Computed values

Compound  Space group  System  Method  Remark  ΔE_sub [eV]
BaZn2Ga6  P4/mmm  Al substituting for Ga (10-fold site), 1 in 24  r2SCAN+SOC  doubtful: it includes the strain energy of another functional's geometry  -0.13
Be3CdZn2Te6  P3m1, No. 156  chlorine replacing tellurium (site 2 of 6), 1/24 substitution  HSE  doubtful: it includes the strain energy of another functional's geometry  1.04
Pb2SnS2Se  P-3m1, No. 164  arsenic replacing selenium, 1/4 substitution  r²SCAN  doubtful  1.46
Cr23C6  Fm-3m  Rh substituting for Cr (3-fold site), 1 in 23  MS0  doubtful: it includes the strain energy of another functional's geometry  0.71